At the DFT-r2SCAN level, Zn11Sn in I4_1/amd, tetragonal shows a density of states at the Fermi level with spin-orbit coupling of 0.21 per eV per atom.
At the r²SCAN+rVV10 level, SrCuSb2 in P4/nmm, tetragonal shows a density of states at the Fermi level with spin-orbit coupling of 0.47 per eV per atom.
According to r²SCAN+rVV10, K4Cu8Te11 in C2/m has a density of states at the Fermi level with spin-orbit coupling of 0.10 per eV per atom.
At the DFT-r2SCAN level, Y6Ru5Pt in Immm shows a density of states at the Fermi level with spin-orbit coupling of 0.51 per eV per atom and an atomisation energy per atom including spin-orbit effects of 5.49 eV per atom.
According to DFT-r2SCAN, Hf2MnPd in Fm-3m, cubic has a density of states at the Fermi level with spin-orbit coupling of 0.96 per eV per atom.
At the DFT-r2SCAN level, Nb2CSb MAX phase shows a density of states at the Fermi level with spin-orbit coupling of 0.49 per eV per atom.
According to DFT-r2SCAN, ZrRuSn in P4/nmm, tetragonal has a density of states at the Fermi level with spin-orbit coupling of 0.28 per eV per atom.
According to DFT-r2SCAN, V9Au2Al in Pmmm has a density of states at the Fermi level with spin-orbit coupling of 0.99 per eV per atom.